Simulation summary

Within r2SCAN meta-GGA, CaMgPd [No. 189] is found to have an ε′(633 nm) of -13 and an imaginary part of the dielectric constant at a wavelength of 633 nm of 7.9.
Within r2SCAN meta-GGA, CaY2ZrN4 [P2/m] is found to have a principal component of the electric field gradient at the calcium site of -1.23 ×10²¹ V/m², a quadrupole asymmetry parameter for calcium of 0.29, an absolute value of eQV_zz/h at the calcium nucleus of 1.22 MHz, a highest ν_NQR(Ca) of 0.258 MHz, a principal component of the electric field gradient at the zirconium site of -7.28 ×10²¹ V/m² and a quadrupole asymmetry parameter for zirconium of 0.22.
Y2MgAu3Ga4 [P-4m2] was studied in r2SCAN meta-GGA, where its bare intraband plasma frequency ħω_p equals 5.06 eV, its lowest principal unscreened plasma frequency equals 4.21 eV, its lowest plasmon frequency equals 13.35 eV, its negative of the ratio of the real to the imaginary part of the permittivity at 633 nm equals 0.07, its absorptance averaged over the solar spectrum in the opaque limit equals 39 % and its visible transmittance T_vis at a film thickness of 10 nm equals 29 %.
SbKr3F11 [No. 2] was studied in r²SCAN+rVV10, where its electron occupation of the 5s subshell per antimony atom equals 0.6, its centroid of the occupied Sb 5s PDOS (E_VBM = 0) equals -6.92 eV, its electron occupation of the 5p subshell per antimony atom equals 0.8, its centroid of the occupied Sb 5p PDOS (E_VBM = 0) equals -3.77 eV, its electron occupation of the 4p subshell per krypton atom equals 4.8 and its centroid of the occupied Kr 4p PDOS (E_VBM = 0) equals -3.52 eV.